DFT results

1. MgCp2 adsorbed on bare Ti(0001), coverage 0.84 per nm², intact: vdW-DF2 (remark: at best metastable, as a reacted form is lower in r2SCAN+rVV10) shortest bond length between an C atom of the adsorbate and an Ti atom of the surface 2.13 Å